Simulation summary

BaTi2O5 [C2] (at 300 K) was studied in DFT (r2SCAN), where its κ_lat equals 2.8 W/m·K, its lattice thermal conductivity κ_pure of isotopically pure material equals 2.8 W/m·K, its lattice thermal conductivity including grain-boundary scattering (100 nm grains) equals 2.2 W/m·K, its lattice contribution to the thermal diffusivity equals 1.1 mm²/s, its volumetric heat capacity at constant volume equals 2.50 MJ/(m³ K) and its specific-heat-weighted anharmonic phonon linewidth in percent of frequency equals 3.6. Experimentally, it has a thermal conductivity of 0.0302 W/(cm K) (328.3 K).
monoclinic CuMg2O3 [C2/m] (temp. 300 K) was studied in DFT (r2SCAN), where its κ_lat equals 17 W/m·K, its lattice thermal conductivity κ_pure of isotopically pure material equals 17 W/m·K, its lattice thermal conductivity including grain-boundary scattering (100 nm grains) equals 9.3 W/m·K, its lattice contribution to the thermal diffusivity equals 5.0 mm²/s, its volumetric heat capacity at constant volume equals 3.40 MJ/(m³ K) and its specific-heat-weighted anharmonic phonon linewidth in percent of frequency equals 1.6.
Within r2SCAN+U+rVV10, rhombohedral CrI3 [R-3] (temp. 300 K) is found to have a κ_lat of 2.4 W/m·K, a lattice thermal conductivity κ_pure of isotopically pure material of 2.4 W/m·K, a lattice thermal conductivity including grain-boundary scattering (100 nm grains) of 1.8 W/m·K, a lattice contribution to the thermal diffusivity of 2.1 mm²/s, a volumetric heat capacity at constant volume of 1.16 MJ/(m³ K) and a specific-heat-weighted anharmonic phonon linewidth in percent of frequency of 1.1.
Within DFT (r2SCAN), half-Heusler HfRhBi (temp. 300 K) is found to have a κ_lat of 12 W/m·K, a lattice thermal conductivity κ_pure of isotopically pure material of 12 W/m·K, a lattice thermal conductivity including grain-boundary scattering (100 nm grains) of 7.0 W/m·K, a lattice contribution to the thermal diffusivity of 6.5 mm²/s, a volumetric heat capacity at constant volume of 1.85 MJ/(m³ K) and a specific-heat-weighted anharmonic phonon linewidth in percent of frequency of 0.70.